Compound, Space group, Method, Result
intermetallic LaAu₄Zn₂Al, R3̄m, r²SCAN, PDOS(EF) of lanthanum 5d orbitals per eV per atom of La 0.75; PDOS(EF) of lanthanum 4f orbitals per eV per atom of La 0.081; PDOS(EF) of gold 5d orbitals per eV per atom of Au 0.071; PDOS(EF) of zinc 3d orbitals per eV per atom of Zn 0.006; PDOS(EF) of aluminum 3p orbitals per eV per atom of Al 0.40
barium gold silicide Ba₃AuSi₂, P2₁/c, r²SCAN, PDOS(EF) of barium 5d orbitals per eV per atom of Ba 0.65; PDOS(EF) of gold 5d orbitals per eV per atom of Au 0.049; PDOS(EF) of silicon 3p orbitals per eV per atom of Si 0.19
Mn2NiN, P63/mmc, r²SCAN, PDOS(EF) of manganese 3d orbitals per eV per atom of Mn 0.40; PDOS(EF) of nickel 3d orbitals per eV per atom of Ni 0.67; PDOS(EF) of nitrogen 2p orbitals per eV per atom of N 0.20
intermetallic Cr₃Pt₅, Cmmm, r²SCAN, PDOS(EF) of chromium 3d orbitals per eV per atom of Cr 0.94; PDOS(EF) of platinum 5d orbitals per eV per atom of Pt 0.67
Ti3Co2Pd2As4, Pm, r²SCAN, PDOS(EF) of titanium 3d orbitals per eV per atom of Ti 0.88; PDOS(EF) of cobalt 3d orbitals per eV per atom of Co 1.10; PDOS(EF) of palladium 4d orbitals per eV per atom of Pd 0.19; PDOS(EF) of arsenic 4s orbitals per eV per atom of As 0.011; PDOS(EF) of arsenic 4p orbitals per eV per atom of As 0.17
cobalt gallium germanide Co₄Ga₃Ge, P4/mmm, r²SCAN, PDOS(EF) of cobalt 3d orbitals per eV per atom of Co 0.47; PDOS(EF) of gallium 4s orbitals per eV per atom of Ga 0.025; PDOS(EF) of gallium 4p orbitals per eV per atom of Ga 0.12; PDOS(EF) of germanium 4s orbitals per eV per atom of Ge 0.085; PDOS(EF) of germanium 4p orbitals per eV per atom of Ge 0.14
intermetallic GdCuIn, P6̄2m, r²SCAN, PDOS(EF) of gadolinium 5d orbitals per eV per atom of Gd 0.71; PDOS(EF) of gadolinium 4f orbitals per eV per atom of Gd 0.041; PDOS(EF) of copper 3d orbitals per eV per atom of Cu 0.079; PDOS(EF) of indium 5s orbitals per eV per atom of In 0.020; PDOS(EF) of indium 5p orbitals per eV per atom of In 0.33
intermetallic Cr₂Rh₅Ir, Amm2, r²SCAN, PDOS(EF) of chromium 3d orbitals per eV per atom of Cr 1.07; PDOS(EF) of rhodium 4d orbitals per eV per atom of Rh 0.87; PDOS(EF) of iridium 5d orbitals per eV per atom of Ir 0.76